- O1 Y3 Zr1 in Pm-3m: r2SCAN lattice parameter a 4.843 Å, density 5.465 g/cm3, average nearest-neighbor distance 2.622 Å
- MgCdSeS in P1: HSE06 lattice parameter a 4.013 Å, length of lattice vector b 6.454 Å, unit-cell edge length c 7.972 Å, density 4.106 g/cm3, average nearest-neighbor distance 2.510 Å